polar orthorhombic ZrO2, silicon on the oxygen site (Si_O), substitutional site 4a, first coordination shell 3 × Zr and 1 × O, average site-to-neighbour distance 2.23 Å by r²SCAN with HSE06 band edges (remark: a further charge may be stable) -> highest stable charge 4 e, lowest stable charge -2 e
alpha-GaN, vacant gallium site adjacent to tin on the gallium site (Va_Ga–Sn_Ga), total magnetization (μB): 3 for q = +1, 2 for q = 0 by HISS (remark: the spin is unsure; such values missed their lab check) -> vertical emission energy if radiative (electron capture at charge +1) 1.97 eV, vertical photoionization energy (electron release from charge 0) 3.45 eV, vertical emission energy if radiative (hole capture at charge 0) 0.61 eV, vertical photoionization energy (hole release from charge +1) 2.09 eV
wurtzite AlN(0001) capacitor with short-circuited Rh(111) electrodes, 8-cation-plane slab, fcc Rh epitaxially strained to the slab, atomically abrupt contacts, no domain walls by self-consistent HSE06 on r²SCAN+rVV10 geometries (remark: the same calculation in HSE06 missed its lab check; a hybrid is unreliable in the metal) -> electron barrier (interface that the polarization points away from) 3.92 eV, electron barrier (interface that the polarization points toward) 3.77 eV, hole barrier (interface that the polarization points away from) 1.75 eV, hole barrier (interface that the polarization points toward) 1.90 eV
the gas-phase ion-pair formation e⁻ + Al(iPr) → Al⁺ + iPr⁻ + e⁻ by PBE0-D3(BJ)//ωB97X-D3(BJ) (remark: not checked against measurements) -> thermochemical threshold energy at 0 K 8.91 eV
Ge (Fd-3m) doped with 0.463 at.% substitutional Ga (2.0×10²⁰ cm⁻³), periodically repeated neutral dopants, lattice constants fixed at the undoped r2SCAN values, no SOC, L-point conduction band edge by LAK on r²SCAN geometries (remark: not checked against measurements) -> number of free holes per dopant 1
PdLi2 in P6/mmm, #191 by LAK (remark: not checked against measurements; the lattice has imaginary phonons at 295 K in one or more functionals) -> product ρλ of resistivity and mean free path (constant mean free path, along a) 19.3 ×10⁻¹⁶ Ω m², product ρλ of resistivity and mean free path (constant mean free path, along c) 7.37 ×10⁻¹⁶ Ω m², product ρλ of resistivity and mean free path (constant mean free path, averaged over directions) 12.5 ×10⁻¹⁶ Ω m²
bare ruthenium(0001), reaction Ru(dmbd)(CO)3 → C9H9O3Ru* + H* (by C-H scission; Ru(dmbd)(CO)3 = tricarbonyl(2,3-dimethylbutadiene)ruthenium) at a full inhibitor layer of butylphosphonic acid (bound by BuPO3H2 → PC4H10O3* + ½ H2; 5.7 per nm²), less one molecule per cell,, 1.57 nm² of surface per supercell by r²SCAN+rVV10 (remark: not checked against measurements; from a constrained structure, not a true saddle; the reference layer relaxed to a lower form) -> transition-state energy (relative to the separated reactants) 3.17 eV, activation barrier (from the adsorbed state) 3.61 eV, shift of the transition-state energy by the inhibitor (inhibited less uninhibited surface, each at its best site) 7.02 eV
4H-SiC, iodine on the carbon site (I_C), 4H polytype, C(h) site, q = +3, no phonon-carrier scattering, directionally averaged by PBEsol (partly with r²SCAN force constants) + T-matrix and Boltzmann transport (remark: the same calculation in r2SCAN missed its lab check on dopants that give free carriers; the defect's scattering is probably a little low; from a small supercell, whose images affect the defect strongly) -> threshold defect concentration (lowering the lattice thermal conductivity at 300 K by 10%) 9.3e+17 cm⁻³, threshold defect concentration (lowering the lattice thermal conductivity at 300 K by 50%) 2.9e+19 cm⁻³
bare InP(110), C atom (in C2H6N; bonded to 3 H and N; one of 2 alike) of the adsorbed product of the step SiMe3(NMe2) → SiMe3* + NMe2*, coverage 0.68 per nm² by PBEsol ΔSCF on r²SCAN+rVV10 geometries (remark: its lab check passed, but had no case like this; the product may have lower forms) -> core-level C 1s binding energy (from the vacuum level of the adsorbate-free surface, calibrated to one measured line) 289.60 eV
melt-quenched amorphous InGaZnO4 (quench rate 270 K/ps), In atom (bonded to 6 O; 3.91 Å from the defect) at interstitial H (charge -1; as H on metal; nearest metals In at 1.8 Å, Zn at 2.1 Å, In at 2.8 Å, Ga at 3.1 Å and Zn at 3.3 Å) by DFT (r2SCAN) (remark: not checked against measurements; a learned potential made the glass; usually not the lowest form at this charge; includes a lasting rearrangement of the glass; without the cell's charged background, about 0.2 eV higher per unit of positive charge; with the core hole its sign may differ) -> initial-state In 1s binding-energy shift (relative to its element's mean in the defect-free film) -0.54 eV, initial-state In 1s binding-energy shift (relative to the same atom without the defect) 0.03 eV
surface reaction TaF5_ads + Si_ads → TaF4_ads + SiF_ads on Si-terminated TaSi2(10-12) by RPBE//rev-vdW-DF2 (remark: this method puts whole depositions too far uphill) -> reaction energy (each species adsorbed separately) -0.48 eV
an intermediate of the gas-phase ligand exchange Cu(iPr-amd) + Al(CH3)3 → Cu(CH3) + Al(iPr-amd)(CH3)2, singlet, with both the old and the new bonds; iPr-amd: N,N'-diisopropylacetamidinate by PBE0-D3(BJ)//ωB97X-D3(BJ) (remark: not checked against measurements) -> enthalpy at 298 K relative to the separated reactants -232.1 kJ/mol
amorphous In-Ga-Zn-O (In:Ga:Zn = 4:2:3), O atom (neighbours Ga at 1.89 Å (which has 4 O), Zn at 1.97 Å (4 O), In at 2.13 Å (5 O), In at 2.21 Å (5 O); 2.91 Å from the defect) at an O vacancy (charge +2; the missing O was bonded to 1 In, 1 Ga and 2 Zn; nearest metals Zn at 2.1 Å, In at 2.5 Å, Ga at 2.6 Å, Zn at 2.7 Å and Zn at 3.5 Å) by r²SCAN ΔSCF (remark: not checked against measurements; a learned potential made the glass; includes a lasting rearrangement of the glass; without the cell's charged background, about 0.2 eV higher per unit of positive charge) -> core-level O 1s binding-energy shift (relative to its element's mean in the defect-free film) 1.37 eV
Ba2NaO in Cmme, #67, r2SCAN-relaxed structure, a < c < b by DFT (PBEsol) (remark: without dispersion, so weakly bound layers or chains may lie too far apart) -> product ρλ of resistivity and mean free path (constant mean free path, along a) 41.0 ×10⁻¹⁶ Ω m², product ρλ of resistivity and mean free path (constant mean free path, along b) 32.8 ×10⁻¹⁶ Ω m², product ρλ of resistivity and mean free path (constant mean free path, along c) 48.9 ×10⁻¹⁶ Ω m², product ρλ of resistivity and mean free path (constant mean free path, from the conductivity's mean over directions) 39.9 ×10⁻¹⁶ Ω m²
monoclinic HfO2, ruthenium on the hafnium site (Ru_Hf), lowest-energy configuration for each charge state by hybrid DFT (HSE06) (remark: not checked against measurements) -> relaxation volume (charge +1, Fermi level at the valence band top) -2.7 Å³, relaxation volume (charge +1, Fermi level at the conduction band bottom) -2.6 Å³
cubic rocksalt (B1) GaN doped with hafnium on 12.5% of the cation sites, charge-balanced by vacancies on 4.17% of the cation sites, zero external stress, random alloy modelled by one Ga40Hf6N48 SQS by DFT (PBEsol) (remark: the same calculation in r2SCAN+rVV10 missed its lab check) -> energy relative to the wurtzite phase 548.2 meV per formula unit
bixbyite In2O3 in Ia-3, N on O's site by DFT (r2SCAN) (remark: this charge state isn't settled) -> distance from the N atom to its nearest neighbour, In (charge -1) 2.09 Å, displacement of the N atom from the lattice site (charge -1) 0.02 Å
diamond cubic Si in Fd-3m, #227, molybdenum in an interstitial position (Mo_i), total magnetization (μB): 1 for q = +1, 0 for q = 0 by HISS -> mass-weighted displacement ΔQ between the charge states (+1/0) 1.05 amu^½ Å, largest displacement of an atom between the charge states (+1/0) 0.08 Å
the gas-phase dissociation ZrCpBr⁻ → ZrCp + Br⁻ by ωB97M-V//ωB97X-D3(BJ) (remark: not checked against measurements; a ground state's spin is unsure) -> dissociation energy at 0 K 2.44 eV
diamond (C), copper at a substitutional site (Cu_C), charge +1, spin 1, about C3v symmetry, nucleus: Cu with 7 C at 1.79 to 2.48 Å, part of the defect and with the most spin by hybrid DFT (HSE06) -> net spin on the atom (in its Voronoi cell) 0.395 electrons, net s spin on the atom (in its PAW sphere) -0.002 electrons, net p spin on the atom (in its PAW sphere) 0.155 electrons, net d spin on the atom (in its PAW sphere) 0.199 electrons
Al2Cu in I4/mcm, #140, random vacancies on the Cu sublattice, 11.9 defects per 100 lattice sites, i.e. 36% of the Cu sublattice, static lattice, directionally averaged by PBEsol + Kubo-Greenwood (remark: not checked against measurements; a cell changed shape, which a film might not allow) -> residual resistivity 13.8 μΩ cm, residual resistivity per defect concentration 1.2 μΩ cm per % of sites
adsorbed 1,3-C6H8 (cyclohexadiene) on Ir(211), chd: 1,3-cyclohexadiene by RPBE//rev-vdW-DF2 (remark: the same calculation in rev-vdW-DF2 missed its lab check) -> adsorption energy (negative if bound) -2.04 eV, formation energy (against CH4(g) and H2(g)) 5.22 eV
ZrSi in Cmcm, #63, antisite–interstitial pair (Zr_Si + Si_i), energetically most favorable configuration among those sampled by PBEsol + dilute-defect thermodynamics with r²SCAN vibrations (remark: not checked against measurements) -> log10 of the equilibrium concentration per lattice site at 400 °C (stoichiometric crystal) -55.6, log10 of the equilibrium concentration per lattice site at 400 °C (0.2 at.% excess Si) -64.3, log10 of the equilibrium concentration per lattice site at 400 °C (0.2 at.% excess Zr) -40.2
wurtzite ZnO with Sc on 4.17% of the cation sites and compensating vacancies on 2.08% of the cation sites, stress-free, one quasi-random Zn45Sc2O48 cell by DFT (r2SCAN) -> lattice constant a 3.252 Å, lattice constant c 5.185 Å